{"compound": "V3Mo5", "space_group": "P4/mmm", "system": "-1% biaxial strain in the (001) plane", "method": "SevenNet-0 (machine-learned potential)", "remark": "without LO-TO splitting", "highest optical phonon frequency at Γ [1/cm]": 222}